r²SCAN+rVV10 gives rhombohedral CmHCl<sub>2</sub> (space group R3m) a mean electron effective mass of 12.00 m_e.